Simulation summary

With HSE06, we obtain for cinnabar-type cadmium(II) telluride (#152) a calculated maximum gap around the Fermi energy of 0.871 eV and a calculated gap between the highest occupied and lowest unoccupied levels of 0.871 eV. In experiments on CdTe (F-43m), the band gap is 1.56 eV (bulk).